1. tetragonal intermetallic CrPt$_9$Au$_2$ in P4/mmm: HSE (remark: doubtful: it includes the strain energy of another functional's geometry) formation energy -0.10 eV/atom
2. InMnGaCl6 in P312, spins ferromagnetic: vdW-DF-C09 (remark: doubtful: it includes the strain energy of another functional's geometry) formation energy -1.34 eV/atom
3. monoclinic BaSrPd$_2$Rh$_4$In$_8$ in P2/m: HSE formation energy -0.58 eV/atom
4. tetragonal intermetallic TaRu$_2$RhAl$_2$ in P4mm: r²SCAN formation energy -0.78 eV/atom
5. hexagonal CS$_2$ (carbon disulphide) in P6$_3$/mmc: rVV10 formation energy 1.63 eV/atom
6. trigonal TaSn$_4$S$_6$Se$_4$ in P3m1: BEEF-vdW (remark: doubtful: it includes the strain energy of another functional's geometry) formation energy -0.45 eV/atom
7. tetragonal intermetallic W$_2$NbAl$_5$ in I4/mmm: optB88-vdW formation energy -0.13 eV/atom
8. orthorhombic Zr$_3$Pd$_4$Si$_4$ (zirconium palladium silicide) in Immm: OFR2 (remark: doubtful: it includes the strain energy of another functional's geometry) formation energy -0.91 eV/atom